At the WC level, HfPd₄Sn₃ (No. 166) (using the HfPd₄Al₃ cell parameters) shows a density of states within about 0.2 eV of the Fermi level of 0.387 states/eV per atom.

At the PBEsol+U level, cesium manganese bromide (No. 194) (remark: not the ground state) shows a theoretical band gap of 3.00 eV.

At the DFT (r2SCAN) level, cesium hexabromotantalate(V) (No. 12) shows a formation energy of -1.49 eV per atom.

According to DFT (PBEsol), URuB₄ (No. 65) has a volume of 9.8 Å³ per atom.